ωB97X-D3(BJ) run on gaseous B(SiMe3)Cl2⁺, doublet, cation of: dichloro(trimethylsilyl)borane finished: B-Si distance = 2.370 Å, B-Cl distance (center to ligand) = 1.681 Å, Cl-B-Cl angle = 136 degrees, Cl-B-Si angle = 112 degrees
ωB97X-D3(BJ) run on the gas-phase silylation BCl3 + Si2Cl6 → BCl2SiCl3 + SiCl4 finished: B-Si distance (new bond in the first product) = 2.01 Å, B-Si Mayer bond order (new bond in the first product) = 0.90, Hirshfeld charge on the B in the first product = 0.06 e, Si-Cl distance (new bond in the second product) = 2.02 Å, Si-Cl Mayer bond order (new bond in the second product) = 1.25, Hirshfeld charge on the Si in the second product = 0.34 e